Simulation summary

Calculations on non-polar orthorhombic (Pbcn) HfO2 with Si on 6.25% of the cation sites and Sn on 6.25% of the cation sites (stress-free, one quasi-random Hf28Si2Sn2O64 cell) with r2SCAN+rVV10 yield an effective coordination of Si atoms of 5.8, a mean bond length at Si sites of 1.831 Å, an effective coordination of Hf atoms of 5.8, a mean bond length at Hf sites of 2.077 Å, an effective coordination of Sn atoms of 5.9 and a mean bond length at Sn sites of 2.056 Å.
With r2SCAN+rVV10, we obtain for (Si, Ti):HfO2, antipolar orthorhombic Pbca, Si/(all cations) = 6.25%, Ti/(all cations) = 6.25% (fully relaxed, single Hf28Si2Ti2O64 SQS) an effective coordination of Si atoms of 4.8, a mean bond length at Si sites of 1.766 Å, an effective coordination of Hf atoms of 6.7, a mean bond length at Hf sites of 2.127 Å, an effective coordination of Ti atoms of 6.0 and a mean bond length at Ti sites of 2.016 Å.
With r2SCAN+rVV10, we obtain for ZrO2:(Si,Ce) in the polar Pca2₁ phase, on 3.12% and 3.12% of cation sites respectively (fully relaxed, single Zr30SiCeO64 SQS) an effective coordination of Si atoms of 5.3, a mean bond length at Si sites of 1.822 Å, an effective coordination of Zr atoms of 6.6, a mean bond length at Zr sites of 2.140 Å, an effective coordination of Ce atoms of 6.7 and a mean bond length at Ce sites of 2.259 Å.